According to r²SCAN+D3(BJ)-ATM, La2Ti2O7 (No. 12) has a frequency of the lowest Γ-point optical mode (negative values denote imaginary frequencies) of 76.75 cm^-1, a mean clamped-ion dielectric constant of 3.873 and a static refractive index n(0) averaged over directions of 1.968.

At the rev-vdW-DF2 level, Te (No. 69) shows a near-Fermi-level density of states (DOS, window half-width ≈ 0.4 eV) of 0.703 states/eV per atom and a maximum phonon frequency at Γ (simulation cell) of 132.5 cm^-1.

According to DFT (r2SCAN), ordered Ga0.5In0.5Se (No. 160) has a calculated density of 5.696 g/cm3, a mean nearest-neighbor separation of 2.803 Å and a lattice parameter a of 3.987 Å.

At the r²SCAN+D3(BJ)-ATM level, Lu2Sn2O7 (No. 12) shows an average volume per atom of 15.4 Å^3/atom.

According to rVV10, ordered Cd0.8Mg0.2Te (No. 160) has a conduction-band effective mass of 0.06 m_e.

At the hybrid DFT (HSE06) level, CdZr2Au3 (No. 123) shows an average volume per atom of 19.4 Å^3/atom.

According to optB86b-vdW, Cs2PbCl6 (No. 164) has a conduction-band effective mass of 0.60 m_e.

At the r²SCAN+rVV10 level, RuIn2 (No. 70) (remark: doubtful: it includes the strain energy of another functional's geometry) shows an E_f of -0.04 eV per atom.

At the DFT (r2SCAN) level, AlGa3N2PAs (Cm) shows a maximum phonon frequency at Γ (simulation cell) of 563.6 cm^-1 and a formation energy referenced to the I-42m phases of Ga4N2PAs and Al4N2PAs of -3.731 meV atom⁻¹.

At the DFT (LDA) level, InGa3Sb2As2 (No. 156) shows an average volume per atom of 26.4 Å^3/atom.

At the mBEEF level, Ta2NbTi3C3 (No. 156) (on the lattice of Ta2NbMo3C3) shows a near-Fermi-level density of states (DOS, window half-width ≈ 0.2 eV) of 0.933 states/eV per atom.

According to hybrid DFT (HSE06), V2NbC2 (C2/c) (remark: doubtful: it includes the strain energy of another functional's geometry) has an E_f of -0.64 eV per atom.